{"compound": "SiO2(101) (α-cristobalite, 4.9 single silanols/nm²)", "system": "band of the bend of NH bonded to C and Hf (mixed with the rock of CH3 bonded to N; the higher in wavenumber of 2 such; one mode per cell) at the reacting site after the step O-HfCl3* + MeNH2 → O-HfCl2(NHMe)* + HCl (earlier: HfCl4 binds at O-H and loses Cl as HCl), cell area 1.6 nm²", "method": "rev-vdW-DF2", "remark": "not checked against measurements; the product may have lower forms", "infrared intensity per cell for polarization perpendicular to the surface [km/mol]": 0.2}
{"compound": "LuAlSi", "space_group": "Cmcm", "system": "(100) top surface, current along [001], single crystal with fully diffuse surfaces", "method": "r2SCAN + a Boltzmann size-effect model", "remark": "not checked against measurements; its bulk resistivity comes from a calculation that missed its lab check", "thin-film resistivity at 295 K and 5 nm thickness [micro-ohm cm]": 41.7, "thin-film resistivity at 295 K and 10 nm thickness [micro-ohm cm]": 28.2, "thin-film resistivity at 295 K and 20 nm thickness [micro-ohm cm]": 20.7}
{"compound": "cubic InP", "space_group": "F-43m, no. 216", "system": "In vacancy adjacent to Si on the In site, charge -1, spin 1/2, about C1 symmetry, nucleus: P with 3 In at 2.51 to 2.53 Å, 3.95 Å from the atom with the most spin", "method": "HSE06 hybrid DFT", "remark": "the isotropic part lacks core polarization", "isotropic hfcc a(³¹P) [MHz]": 69.4, "³¹P anisotropic hyperfine coupling constant b (A∥ = a + 2b) [MHz]": 8.13}
{"compound": "Nb(111)/w-AlN(0001)/Nb(111) capacitor in short circuit", "system": "8 cation planes thick, bcc Nb strained to fit the film, abrupt single-domain model, at the interface that the polarization points toward", "method": "r2SCAN+rVV10", "remark": "not checked against measurements; an electrode reconstructed; the film reconstructed here", "d(outermost film cations–first electrode plane) [Å]": 2.01, "buckling of the first electrode layer [Å]": 0.00, "net charge of the nearer electrode half by Bader partitioning, normalised to interface area [e/nm²]": -0.63, "mean QTAIM charge of the outermost N atoms in the film [e]": -2.40, "maximum protrusion of film nitrogen beyond the film's outermost cations [Å]": -0.55}
{"compound": "substitutional lanthanum on an tungsten site in a-WSi2", "system": "mean across local environments, one per site", "method": "PBEsol on r2SCAN geometries", "remark": "not checked against measurements; a learned potential made the glass; some hops differ from the host atom's; only 2 sites gave a value; sites were chosen for an easy hop of the host's atom", "energy gained on bringing a W vacancy from far away to a neighbouring site [eV]": 1.96}
{"compound": "gaseous Ga(OH)", "system": "name: hydroxogallium", "method": "G0W0@ωB97X-D3(BJ)//ωB97X-D3(BJ)", "ionization energy of occupied level 1, counted from the highest, degenerate levels grouped [eV]": 9.5}
{"compound": "substitutional hafnium on an tantalum site in a-Ta50Si20N30", "system": "mean across local environments, one per site", "method": "RPBE on r2SCAN geometries", "remark": "not checked against measurements; a learned potential made the glass", "substitutional defect formation energy (bulk Hf and bulk Ta reservoirs) [eV]": -0.67}
{"compound": "Ru(hfac)2(CO)2 adsorbed on Ru(0001) precovered with 12.6 Si per nm²", "system": "1.59 nm² cell, hfac: hexafluoroacetylacetonate", "method": "rev-vdW-DF2", "remark": "this method missed its lab check on clean surfaces; an adsorbed state may be short-lived; the layer has a lower arrangement that the search missed; the search may have missed a lower arrangement of the layer", "adsorption energy E_ads (negative = bound) [eV]": -1.18}
{"compound": "4H-SiC with SiO2 films on its polar faces (model 4)", "system": "C atom (bonded to 3 Si at 1.88 to 1.91 Å and 1 P at 1.89 Å; bonded to the added P; 1.3 Å into the 4H-SiC from the interface at the Si face (0001) of 4H-SiC) at a C dangling bond (backed by three C, a C on a Si site of the top layer) with P in place of the C (charge 0; 0.6 Å into the 4H-SiC from the interface at the Si face (0001) of 4H-SiC) in a stack", "method": "HSE06 ΔSCF", "remark": "atoms' shifts narrowly missed their lab check; one small model of the interface", "C 1s binding energy minus its average over interior sites of the 4H-SiC without the defect [eV]": 0.42}
{"compound": "the reaction TiCpCl3* → TiCl3* + (Cp)* on Si-terminated C54-TiSi2(111) precovered with 8.8 Si per nm²", "system": "1.36 nm² cell", "method": "optB88-vdW//rev-vdW-DF2", "remark": "the same calculation in rev-vdW-DF2 missed its lab check on clean surfaces' barriers; it binds differently on the clean surface", "ΔE_TS relative to the clean surface (gas-phase reference for both) [eV]": 0.52}
{"compound": "ferroelectric orthorhombic HfO2", "system": "Mg on the Hf site adjacent to C on the O site, charge +4, at a 4-fold site of O, C1 symmetry, local vibrational mode: the 4th highest of 4", "method": "r2SCAN meta-GGA", "remark": "its lab check passed, but had no case like this", "harmonic frequency ω [cm-1]": 852, "harmonic vibrational wavenumber after ¹²C → ¹³C isotopic substitution of the defect's C [cm-1]": 826}
{"compound": "PbF2 (β polymorph), (111) surface", "system": "ligand transfer F* + Si(CH3)4 → CH3* + SiF(CH3)3, which hands CH3 to a top Pb atom (originally bonded to 7 F), 1.35 nm² surface cell", "method": "rev-vdW-DF2//r2SCAN+rVV10", "remark": "not checked against measurements", "pre-reaction adsorption energy, negative for a bound state [eV]": -0.26, "reaction energy from the separated reactants to the separated products, in the surface's lowest form found [eV]": 1.49}
{"compound": "wurtzite GaN", "space_group": "P63mc", "system": "As on N's site next to Ca on Ga's site, charge 0, spin 1/2, about C3v symmetry, nucleus: Ga with 4 N at 1.96 to 1.97 Å, 3.12 Å from the atom with the most spin", "method": "DD-PBE0 on HSE06 geometries", "remark": "the isotropic part lacks core polarization", "gallium-69 contact hyperfine constant [MHz]": -9.99, "anisotropic part (A∥ − a_iso)/2 of the ⁶⁹Ga hyperfine interaction [MHz]": 0.41}
{"compound": "θ-Al2O3", "space_group": "C2/m", "system": "Hf on Al's site next to Hf on Al's site, charge +1, spin 1/2, on the Al site with 6 O at a mean 1.93 Å and the Al site with 6 O at a mean 1.93 Å, about Cs symmetry, nucleus: Al with 4 O at 1.74 to 1.78 Å, 3.25 Å from the atom with the most spin, mean of 2 alike", "method": "r2SCAN on HSE06 geometries", "quadrupole coupling constant C_Q(²⁷Al) [MHz]": 4.71, "integrated spin magnetization in the atom's Voronoi volume [electrons]": 0.003}
{"compound": "amorphous Ga-Zn oxide (Ga:Zn = 1:5)", "system": "Zn atom (bonded to 4 O; 2.45 Å from the defect) at interstitial H (charge +1; as a hydroxyl; nearest metals Zn at 2.4 Å, Zn at 2.5 Å, Zn at 2.5 Å, Zn at 2.6 Å and Zn at 2.8 Å)", "method": "LAK on r2SCAN geometries", "remark": "such values missed their lab check; a learned potential made the glass; includes a lasting rearrangement of the glass", "zinc-67 quadrupolar coupling C_Q [MHz]": -17.1}
{"compound": "hydroxylated (001) face of monoclinic-phase ZrO2 with bridge-bonded OH at an areal density of 7.5 nm⁻²", "system": "band of the bend of OH bonded to two Zr (the 2nd highest in wavenumber of 4 such; one mode per cell) at the reacting site after the step O-H* + MoO2Cl2 → O-MoO2Cl* + HCl, cell area 1.1 nm²", "method": "r2SCAN+rVV10", "remark": "such values missed their lab check in r2SCAN+rVV10; the product may have lower forms", "harmonic frequency ω [cm-1]": 1077, "vibrational wavenumber in the harmonic approximation with hydrogen exchanged for deuterium [cm-1]": 779}
{"compound": "cleavage of the Ta–O bond by aqueous OH⁻ in the TaO(OH)2-OTaO(OH)2 cluster model of Ta2O5", "system": "hydrolysis in 1 M etchant with 2 extra explicit solvent waters", "method": "PBE0-D3(BJ)/SMD//B3LYP-D4", "remark": "this method missed its lab check; the change with temperature is unreliable; rough, as its top isn't a saddle; the metal has fewer neighbors than in many solids, so may react far more easily than its film; the metal may hold too few waters; ωB97M-V's barriers on metals are below measured ones; forms with a further bridge, which can be much lower, were left out", "log10 of the per-bond transition state theory rate in s⁻¹ at 80 °C in 1 M etchant": 6.4}
{"compound": "Ti5Si3", "space_group": "P63/mcm", "system": "H trapped at a vacancy of Ti, the lowest of the inequivalent Ti sites, H next to 5 Ti, including the vacancy's formation, H taken from H2 gas, removed Ti referred to the pure element", "method": "PBEsol on rescaled r2SCAN geometries", "remark": "not checked against measurements; a site further from the vacancy may bind it more", "heat of solution without zero-point correction [eV]": 2.71, "solution energy E_sol with r²SCAN ZPE [eV]": 2.73}
{"compound": "c-BAs", "system": "B vacancy adjacent to Si on the As site, lowest-energy configuration for each charge state", "method": "r2SCAN meta-GGA", "remark": "not checked against measurements", "defect relaxation volume for q = 0 [Å^3]": -1.9, "strain derivative of the formation energy in charge state 0 under tensile biaxial strain in the (001) plane [meV/%]": 26, "lowest slope of formation energy vs. tensile strain among defect orientations, uniaxial stress along [110], charge 0 [meV/%]": -6, "strain derivative of the defect formation energy for uniaxial stress along [110] (tensile strain positive), charge state 0, maximum over defect orientations [meV/%]": 31}
{"compound": "the reaction SiH(CH3)3* → Si(CH3)3* + H* on Mo(110) precovered with 10.7 O per nm²", "system": "1.12 nm² cell", "method": "rev-vdW-DF2", "remark": "this method missed its lab check on clean surfaces' barriers; the layer has a lower arrangement that the search missed; the barrier may be too high, as the path starts above the reactants' lowest state; the saddle has no imaginary mode on a rigid slab; any barrier to entering the layer is left out", "transition-state energy referenced to the vapour-phase reactant [eV]": -0.27}
{"compound": "bixbyite In2O3", "space_group": "Ia-3, no. 206", "system": "Zr on the In site adjacent to Zn on the In site, charge +1, spin 1/2, on the In site with 6 O at a mean 2.19 Å and the In site with 6 O at a mean 2.19 Å, about C1 symmetry, nucleus: Zr with 6 O at 2.06 to 2.19 Å, part of the defect, 6.17 Å from the atom with the most spin", "method": "HSE06 hybrid DFT", "remark": "the isotropic part is numerically unsure by about 3 MHz; the isotropic part lacks core polarization", "zirconium-91 principal hyperfine coupling (smallest in magnitude) [MHz]": -0.03, "zirconium-91 principal hyperfine coupling (intermediate in magnitude) [MHz]": 0.15, "⁹¹Zr principal hyperfine coupling constant of largest magnitude [MHz]": 0.18}
{"compound": "adsorbate-free Ge(100) with buckled Ge-Ge dimers in a p(2×2) arrangement", "system": "Si atom (bonded to 3 Cl and Si) of intact adsorbed Si2Cl6, surface coverage 0.78 nm⁻²", "method": "r2SCAN on r2SCAN+rVV10 geometries", "remark": "at best metastable, as a reacted form is lower", "Si Bader charge (ground state) [e]": 1.72, "Bader charge of Si with the core hole (hole charge included) [e]": 1.28, "increase in the adsorbate's Bader electron population with the core hole (an overestimate of the charge transfer)": 0.42}
{"compound": "an extra Fe atom in amorphous Al2O3", "system": "Fermi level at mid-gap", "method": "DD-PBE0 on r2SCAN geometries", "remark": "not checked against measurements; a learned potential made the glass", "minimum-energy charge state q [e]": 2}
{"compound": "wurtzite ZnO doped with 25% Cd on the cation sites", "system": "(0001) thin film, +2% epitaxial strain, one Zn36Cd12O48 SQS supercell, lowest unconstrained path found for ferroelectric switching of 48 f.u.", "method": "r2SCAN+rVV10", "remark": "not checked against measurements", "ferroelectric switching energy barrier [meV per formula unit]": 49.7}
{"compound": "bond scission in SiClI3* yielding SiI3* + Cl* on hexagonal MoSi2(10-11) terminated by Si atoms", "method": "r2SCAN+rVV10//rev-vdW-DF2", "remark": "not checked against measurements; the surface itself rearranges; an adsorbate has partly split", "ΔE_rxn (species adsorbed separately) [eV]": -1.58}
{"compound": "cubic Pt", "space_group": "Fm-3m, no. 225", "system": "bound vacancy–sulfur pair, equilibrium vacancies, 1 bar H2S + 1 bar H2, compound formation excluded", "method": "r2SCAN+rVV10 on rescaled r2SCAN geometries", "remark": "not checked against measurements; run without spin, though r2SCAN would give the crystal moments", "log10 of the sulfur solubility (atoms per host atom) at 100 °C": -17.6, "log10 of the sulfur solubility (atoms per host atom) at 400 °C": -10.4, "log10 of the sulfur solubility (atoms per host atom) at 800 °C": -7.0}
{"compound": "In-Ga-O in the amorphous phase (In:Ga at. ratio 3:1)", "system": "O atom (bonded to 3 In and 1 Ga; 3.71 Å from the defect) (the higher in coupling of 2 such) at interstitial H (charge -1; as a hydroxyl; nearest metals Ga at 2.3 Å, In at 2.6 Å, In at 2.8 Å, Ga at 3.0 Å and In at 3.3 Å)", "method": "r2SCAN meta-GGA", "remark": "such values missed their lab check; a learned potential made the glass; the structure isn't a minimum in HSE06; it may ionize in a larger cell; metals trap two of the electrons, and in HSE06 such forms are almost never as stable as charge +1; includes a lasting rearrangement of the glass", "electric quadrupole coupling constant C_Q of the O-17 nucleus [MHz]": 3.35, "asymmetry parameter of the nuclear quadrupole interaction": 0.88}
{"compound": "ZB ZnS containing 41.7% magnesium (cation basis)", "system": "fully relaxed, single Zn28Mg20S48 SQS", "method": "r2SCAN meta-GGA", "remark": "not checked against measurements", "total energy difference with respect to the wurtzite phase [meV per formula unit]": 2.5}
{"compound": "second transition state in the aqueous cleavage of the Ge-O bond of Ge(OH)3-OSiH3 (a cluster model of SiGe's oxide) by acid hydrolysis with H3O⁺", "system": "2 further explicit waters, etchant at 1 mol/L, associative path; at this point: H transfer", "method": "B3LYP-D4/C-PCM", "Ge–O_LG distance (LG: leaving group) [Å]": 1.907, "unsigned wavenumber of the imaginary mode [cm-1]": 493}
{"compound": "clean (110) surface of InSb", "system": "reaction GaCH3(g) → GaCH3* (adsorption of a growth species), 1.80 nm² surface cell", "method": "HSE06-D3(BJ)//r2SCAN+rVV10", "remark": "not checked against measurements", "energy change on adsorption ΔE [eV]": -1.58}
{"compound": "(100) face of bare copper", "system": "ordered monolayer of the thiol C11H25NS (R-SH → RS* + ½ H2, R = 11-aminoundecyl), coverage 3.94 molecules nm⁻², 1 per surface cell", "method": "BEEF-vdW on rev-vdW-DF2 geometries", "remark": "not checked against measurements; without the metal adatoms that real thiolates bind", "reaction energy per molecule relative to the uncoated surface and gas-phase molecules (negative = favorable) [eV]": -1.75}
{"compound": "4H-SiC", "system": "Cl on the C site adjacent to a C-on-Si antisite defect, C_h–Si_k site pair, total magnetization 0 μ_B (q = +1) and 1 μ_B (q = 0)", "method": "DD-r2SCAN", "remark": "from an extrapolated curve; such barriers missed their lab check, and real ones can be far lower", "electron capture barrier E_b (classical, CCD, initial charge state q = +1) [eV]": 0.01}